Calculations on the Ni_Au defect in Sc3PtAu2In3 (space group P31m, trigonal) (substitution level 1/6) with DFT (r2SCAN) yield a DOS near E_F (about ±0.4 eV) of 0.469 states/eV per atom.
With DFT (r2SCAN), we obtain for the neutral H_i defect in Zr2Ta2WC5 (space group C2/m, monoclinic) (30-atom supercell, elemental reference states) a defect formation enthalpy ΔH_f of 1.9 eV.
With DFT (PBEsol), we obtain for Ta4GaGeC2 (space group P-6m2) a DOS near E_F (about ±0.2 eV) of 0.369 states/eV per atom, a G_VRH of 107.3 GPa, a polycrystalline Young's modulus (Hill) of 275.9 GPa, a C11 of 320.8 GPa, a C12 of 142.2 GPa and a C13 of 177.2 GPa.
Calculations on the neutral v_Sc defect in ScZrP2 (space group R-3m, rhombohedral) (52-atom supercell, elemental reference states) with hybrid DFT (HSE06) (remark: doubtful: it includes the strain energy of another functional's geometry) yield a defect formation enthalpy ΔH_f of 4.2 eV.
With DFT (PBEsol), we obtain for ordered Y2NiSi1.5Ge0.5 (space group Cm, monoclinic) a D_calc of 5.619 g/cc, an average nearest-neighbor distance ⟨d_NN⟩ of 2.587 Å, a lattice parameter a of 10.20 Å, a lattice constant b of 4.152 Å, a c lattice constant of 9.971 Å and a lattice angle β of the conventional cell of 118.1 °.
With r2SCAN+D3(BJ)+SOC, we obtain for a 2D sheet of HgTeCl (space group P-1, triclinic) (4 ML) an energy of cleavage of 0.4 J m-2.
With r2SCAN+D4, we obtain for the As_Te defect (site 1 of 2) in ordered CdSe0.6Te0.4 (space group Cm, monoclinic) (substitution level 1/6) a ΔE_sub of 1.5 eV.
Calculations on the (11-20) surface plane of Al4NP3 (space group R3m, rhombohedral) (t_film = 3.7 Å) with HISS yield a theoretical band gap of 3.4 eV.